| Crystal | Case | Method | Remark | log10(r_net / s⁻¹) per site at 150 °C, competing reactions neglected | log10(r_net / s⁻¹) per site at 250 °C, competing reactions neglected | log10(r_net / s⁻¹) per site at 350 °C, competing reactions neglected | log10(r_net / s⁻¹) per site at 450 °C, competing reactions neglected |
|---|---|---|---|---|---|---|---|
| amorphous HfO2 with 6.7 OH per nm² | reaction Si(nPr)Cl3 → Si(nPr)Cl2* + Cl* (Si(nPr)Cl3 = trichloro(propyl)silane), 1.19 nm² cell, gas at 10 Pa | transition-state theory on HSE06-D3(BJ)//r2SCAN+rVV10 | r2SCAN+rVV10 missed its lab check on sticking probabilities; a lower path may exist; includes a rearrangement of the surface; one patch of a glass that a learned potential made; other bonds change too; the product can fall back, so it assumes a further step that takes 1 s; with estimated vibrations | 4.1 | 3.0 | 0.3 | -1.8 |